compound  space group  theory  result
V3MnRu2  P4/mmm, tetragonal  r²SCAN  C11 310 GPa; C12 103 GPa; C13 99.9 GPa; C33 311 GPa; C44 95.4 GPa; C66 101 GPa
ScZr2AlC  P4/mmm, tetragonal  r²SCAN  C11 302 GPa; C12 60.7 GPa; C13 48.3 GPa; C33 261 GPa; C44 86.4 GPa; C66 79.6 GPa
La6IrO12  R-3, rhombohedral  r²SCAN  C15 -2.4 GPa
ZrNbO4  C2/m  r²SCAN  C11 299 GPa; C12 145 GPa; C13 102 GPa; C22 343 GPa; C23 95.7 GPa; C33 315 GPa
MnZr2S4  Cm, monoclinic  r²SCAN  C11 79.1 GPa; C12 31.0 GPa; C13 50.5 GPa; C22 134 GPa; C23 39.0 GPa; C33 96.2 GPa
Ba2MnP2  Ibam, orthorhombic  r²SCAN+rVV10  C11 72.6 GPa; C12 34.3 GPa; C13 28.5 GPa; C22 84.0 GPa; C23 18.9 GPa; C33 88.5 GPa
Cu2MgSiSe3S  Cm, monoclinic  r²SCAN  C46 -0.5 GPa
Ca2LaBiO6  P21/c, monoclinic  r²SCAN  C11 194 GPa; C12 89.3 GPa; C13 69.5 GPa; C22 230 GPa; C23 67.4 GPa; C33 184 GPa